ScMgNb (space group P4/nmm) by r²SCAN → Drude plasma frequency 3.31 eV, root-mean-square Fermi velocity 3.65 ×10⁵ m/s, resistivity–mean free path product (ρλ) 18.1 ×10⁻¹⁶ Ω m², ħω_p,min 2.11 eV, maximum plasma frequency 3.76 eV, resistivity scaling figure of merit ρλ for the best axis 14.4 ×10⁻¹⁶ Ω m²
La3Pd5 (space group Cmcm) by r²SCAN → Drude plasma frequency 2.82 eV, root-mean-square Fermi velocity 3.86 ×10⁵ m/s, resistivity–mean free path product (ρλ) 25.4 ×10⁻¹⁶ Ω m², ħω_p,min 2.75 eV, maximum plasma frequency 2.86 eV, resistivity scaling figure of merit ρλ for the best axis 24.5 ×10⁻¹⁶ Ω m²
Y8RhCu2 (space group C2/m) by r²SCAN → Drude plasma frequency 1.87 eV, root-mean-square Fermi velocity 2.25 ×10⁵ m/s, resistivity–mean free path product (ρλ) 33.6 ×10⁻¹⁶ Ω m², ħω_p,min 1.70 eV, maximum plasma frequency 2.04 eV, resistivity scaling figure of merit ρλ for the best axis 27.7 ×10⁻¹⁶ Ω m²
WFe3 (space group P4/mmm) by r²SCAN → Drude plasma frequency 4.89 eV, root-mean-square Fermi velocity 4.73 ×10⁵ m/s, resistivity–mean free path product (ρλ) 10.6 ×10⁻¹⁶ Ω m², ħω_p,min 4.88 eV, maximum plasma frequency 4.89 eV, resistivity scaling figure of merit ρλ for the best axis 10.4 ×10⁻¹⁶ Ω m²
Y12Co6Ni (space group Im-3) by r²SCAN → Drude plasma frequency 1.57 eV, root-mean-square Fermi velocity 1.70 ×10⁵ m/s, resistivity–mean free path product (ρλ) 38.9 ×10⁻¹⁶ Ω m², transport spin polarization -4 %
Y3Co4Al4 (space group I-43m) by r²SCAN → Drude plasma frequency 1.85 eV, root-mean-square Fermi velocity 1.80 ×10⁵ m/s, resistivity–mean free path product (ρλ) 28.3 ×10⁻¹⁶ Ω m²
Y4Bi2N (space group I4/mmm) by r²SCAN+rVV10 → Drude plasma frequency 3.22 eV, root-mean-square Fermi velocity 3.73 ×10⁵ m/s, resistivity–mean free path product (ρλ) 19.6 ×10⁻¹⁶ Ω m², ħω_p,min 2.75 eV, maximum plasma frequency 3.43 eV, resistivity scaling figure of merit ρλ for the best axis 17.6 ×10⁻¹⁶ Ω m²
ordered Cu3Ga0.25Al0.75 (space group P4/mmm) by r²SCAN → Drude plasma frequency 8.34 eV, root-mean-square Fermi velocity 10.7 ×10⁵ m/s, resistivity–mean free path product (ρλ) 7.80 ×10⁻¹⁶ Ω m², ħω_p,min 8.32 eV, maximum plasma frequency 8.34 eV, resistivity scaling figure of merit ρλ for the best axis 7.78 ×10⁻¹⁶ Ω m²
BaRh6Sb4 (space group P-6m2) by r²SCAN → Drude plasma frequency 3.10 eV, root-mean-square Fermi velocity 3.51 ×10⁵ m/s, resistivity–mean free path product (ρλ) 20.1 ×10⁻¹⁶ Ω m², ħω_p,min 2.99 eV, maximum plasma frequency 3.32 eV, resistivity scaling figure of merit ρλ for the best axis 17.9 ×10⁻¹⁶ Ω m²
SmCoIn5 (space group P4/mmm) by r²SCAN → Drude plasma frequency 4.39 eV, root-mean-square Fermi velocity 7.44 ×10⁵ m/s, resistivity–mean free path product (ρλ) 19.4 ×10⁻¹⁶ Ω m², ħω_p,min 3.42 eV, maximum plasma frequency 4.81 eV, resistivity scaling figure of merit ρλ for the best axis 16.3 ×10⁻¹⁶ Ω m²
Mg2Pd5InSi2 (space group P4/mbm) by r²SCAN → Drude plasma frequency 4.10 eV, root-mean-square Fermi velocity 5.64 ×10⁵ m/s, resistivity–mean free path product (ρλ) 17.8 ×10⁻¹⁶ Ω m², ħω_p,min 3.40 eV, maximum plasma frequency 5.21 eV, resistivity scaling figure of merit ρλ for the best axis 12.0 ×10⁻¹⁶ Ω m²
SrMgGe3 (space group Cmcm) by r²SCAN → Drude plasma frequency 4.13 eV, root-mean-square Fermi velocity 7.35 ×10⁵ m/s, resistivity–mean free path product (ρλ) 21.9 ×10⁻¹⁶ Ω m², ħω_p,min 3.30 eV, maximum plasma frequency 4.68 eV, resistivity scaling figure of merit ρλ for the best axis 16.6 ×10⁻¹⁶ Ω m²